| formula | symmetry | method | remark | electron band mass [m_0] |
|---|---|---|---|---|
| BeCu2SiTe4 | I-4 | GGA-PBEsol | - | 0.21 |
| PbMg2S2Se | Cmc21, #36 | r²SCAN | - | 0.48 |
| Cu2Al2SeS3 | Pm, #6 | GGA-PBEsol | - | 0.76 |
| lithium indium diselenide | P-4m2, #115 | vdW-DF-C09 | - | 0.15 |
| Zn5Hg3S8 | P3m1, #156 | WC | - | 0.10 |
| Sr2CrTaO6 | I4/m, #87 | r²SCAN | not the ground state | 0.61 |
| InSeO3F | P21/m | GGA-PBEsol | - | 0.59 |
| Y2Sc3AgSe8 | R3m, #160 | GGA-PBEsol | - | 0.58 |
| Te2P2Se | R-3m | r2SCAN+D3(BJ) | - | 0.08 |
| FrScTe2 | P63/mmc, #194 | AM05+SOC | - | 0.59 |
| Al3Y2GaN6 | P-6m2, #187 | r²SCAN | - | 0.22 |
| ZnGa2SnN4 | Pmm2 | HSE | - | 0.14 |